Ti2PtCuAl2 (space group P-6m2), -0.8% uniaxial strain along [1-100]
functional: DFT-PBEsol
density of states within about 0.2 eV of the Fermi level: 0.835 states/eV per atom
energy relative to the unstrained cell: 0.653 meV/atom
uniaxial stress, positive in tension: -1.693 GPa